{"formula": "Zr2MoZn", "sg": "P4/mmm", "xc": "r2SCAN", "V/N [A^3/atom]": 19}
{"formula": "barium copper telluride (BaCu₃Te₃)", "sg": "P6₃/m, no. 176", "xc": "r2SCAN+rVV10", "V/N [A^3/atom]": 28}
{"formula": "La₄BiPSe₂", "sg": "P2/m, no. 10", "xc": "r2SCAN+rVV10", "V/N [A^3/atom]": 30}
{"formula": "thallium barium plutonium oxide (TlBa₂PuO₆)", "sg": "C2/m, no. 12", "xc": "r2SCAN", "V/N [A^3/atom]": 18}
{"formula": "intermetallic SrIr₂Al₅", "sg": "Immm, no. 71", "xc": "r2SCAN", "V/N [A^3/atom]": 19}
{"formula": "intermetallic ZnIn₃", "sg": "R3̄m, no. 166", "xc": "r2SCAN", "V/N [A^3/atom]": 24}
{"formula": "PdAs₂F₈", "sg": "C2/m, no. 12", "xc": "r2SCAN+rVV10", "V/N [A^3/atom]": 15}
{"formula": "intermetallic SrCa₅Zn₄", "sg": "P4/mmm, no. 123", "xc": "r2SCAN", "V/N [A^3/atom]": 29}
{"formula": "intermetallic La₈PdGa₂", "sg": "C2/m, no. 12", "xc": "r2SCAN", "V/N [A^3/atom]": 31}
{"formula": "C₁₀H₈N₄O₃S", "sg": "P2₁, no. 4", "xc": "r2SCAN+rVV10", "V/N [A^3/atom]": 10}
{"formula": "barium calcium selenide (BaCa₃Se₄)", "sg": "P4/mmm, no. 123", "xc": "r2SCAN+rVV10", "V/N [A^3/atom]": 29}
{"formula": "Mn3Sn(PO4)6", "sg": "P1", "xc": "r2SCAN+U", "V/N [A^3/atom]": 12}
{"formula": "Mg7Rh2Sn2", "sg": "Immm", "xc": "r2SCAN", "V/N [A^3/atom]": 20}
{"formula": "strontium yttrium neptunium oxide (SrYNpO₆)", "sg": "P3̄1c, no. 163", "xc": "r2SCAN", "V/N [A^3/atom]": 16}
{"formula": "Ca₂AlGeP", "sg": "P2₁/m, no. 11", "xc": "r2SCAN", "V/N [A^3/atom]": 24}
{"formula": "iridium aluminum germanide (IrAl₆Ge₂)", "sg": "P6̄2m, no. 189", "xc": "r2SCAN", "V/N [A^3/atom]": 17}